tetragonal cesium tin(IV) chloride (I4/mmm) (initial structure: P4/mnc) was studied in vdW-DF-cx (remark: doubtful: it includes the strain energy of another functional's geometry), where its total energy with respect to the Fm-3m structure equals 0.01 meV atom⁻¹.
Within MACE-MPA-0 (machine-learned potential), rhombohedral Ba2BiTaO6 (barium bismuth tantalum oxide) (R-3) is found to have a total energy with respect to the Fm-3m structure of -15.23 meV atom⁻¹.
Within MACE-MPA-0 (machine-learned potential), Ba2LuRuO6 (Fm-3m) (started as R-3) (remark: not the ground state) is found to have a total energy with respect to the Fm-3m structure of 0.00 meV atom⁻¹.
Within optB86b-vdW, cubic AuPF6 (F-43m) (remark: doubtful: it includes the strain energy of another functional's geometry) is found to have a total energy with respect to the Fm-3m structure of -46.41 meV atom⁻¹.
Within PET-OMat-S (machine-learned potential), tetragonal Fe-Co compound FeCo7 (P4/mmm) is found to have a total energy with respect to the Fm-3m structure of 1.56 meV atom⁻¹.
cubic Mn-Cu-Ga compound MnCu2Ga (Fm-3m) (initial structure: I4/mmm) was studied in LDA+SOC (remark: doubtful: it includes the strain energy of another functional's geometry), where its total energy with respect to the Fm-3m structure equals 0.90 meV atom⁻¹.
monoclinic Ir-Ti compound IrTi7 (P2/m) was studied in vdW-DF (remark: doubtful: it includes the strain energy of another functional's geometry), where its total energy with respect to the Fm-3m structure equals -98.31 meV atom⁻¹.